Simulation summary

compound; symmetry; case; functional; intraband plasma frequency [eV]
AsS2Y3; Immm; wavelength: 633, thickness: 200; PBEsol, from the optical spectrum; 5.55
C4RhSc3; Immm; -; r2SCAN+rVV10, from the optical spectrum; 3.54